Compound; Space group; Case; observed; Functional; Remark; Result
Co2Ga3; P-3m1, No. 164; Hg_{Ga} (11-fold site), x_Hg = 11.1%; -; HSE12s; -; "density of states within about 0.4 eV of the Fermi level 0.233 states/eV per atom; spin polarisation near the Fermi level -8.32 %; net spin moment of the cell 10.41 μB; largest spin moment on one atom 1.978 μB"
La2Ni2Au; Cmmm, No. 65; (100) slab, thickness t = 7.8 Å; -; r²SCAN+rVV10; -; work function 3.3 eV
SnSbTe3; P2_1/m, No. 11; 2D sheet, number of layers: 1; -; rVV10; -; cleavage energy 0.5 J/m2
HfCo4As2; P4_2/mnm, No. 136; -; -; PBEsol; -; "density of states within about 0.4 eV of the Fermi level 1.067 states/eV per atom; spin polarisation near the Fermi level -17.67 %; shear modulus (Hill average) 87.46 GPa; Young's modulus (Hill average) 230.2 GPa; elastic constant C11 279.3 GPa; elastic constant C12 187.4 GPa"
Cu2HgGeS3Te; Cm, No. 8; (010) slab, thickness t = 11.9 Å; -; HSE06; -; "mean distance to the nearest neighbour 2.316 Å; distance between the film's outermost nuclei 11.77 Å; shortest distance between two atoms 2.140 Å"
HfZr4Zn5; P4/mmm; (110) surface, 7.0 Å film; -; optB88-vdW; -; density of states within about 0.2 eV of the Fermi level 1.016 states/eV per atom
Sr8BiSb5; I-4, No. 82; neutral Sb_{Sr} (site 1 of 2), periodic cell with 28 atoms; -; r2SCAN; -; "mean outward shift of the defect site's first shell of neighbours -0.067 Å; largest shift of a host atom 0.416 Å"
Ti5In6; C2/m, No. 12; -; -; PBEsol; -; "lattice constant a 8.460 Å; lattice constant b 13.18 Å; lattice constant c 4.515 Å"
In2AlAs3; C2, No. 5; -; -; PBEsol; -; "theoretical widest gap near the Fermi level 0.316 eV; theoretical gap between filled and empty levels 0.316 eV"
KLi6BiO6; R-3m; Sn substituting for Bi, 1 in 4; -; AM05; doubtful: it includes the strain energy of another functional's geometry; substitution energy -0.6 eV
Mg2CdN2; I4/mmm; (110) surface, 6.6 Å film; -; r2SCAN; -; surface energy 0.6 J/m2
AlTe; Fm-3m; -; -; MS2; -; theoretical band gap 0.0 eV
Ti3RuPd4; P4/mmm, No. 123; -; -; PBEsol; -; lowest optical phonon at the zone centre (negative if imaginary) 70.88 cm⁻¹
Sr2CaAg2Al7; C2/m; neutral Al vacancy (site 1 of 3), 36-atom cell; -; r²SCAN+D4; -; density of states within about 0.4 eV of the Fermi level 0.408 states/eV per atom
zirconium tungstate; C2/m, No. 12; -; ZrW2O8 (phase not stated): Debye temperature = 311 K (calorimetric, from Debye T^3 law, 1.8-2.6 K, low-temperature heat capacity); PBEsol; -; "transverse speed of sound in a polycrystal 2.083 km/s; elastic Debye temperature 265.6 K"
TaNbMnB4; Imm2, No. 44; (010) slab, thickness t = 6.4 Å; -; PBEsol; -; "mean distance to the nearest neighbour 1.970 Å; distance between the film's outermost nuclei 4.807 Å; shortest distance between two atoms 1.729 Å"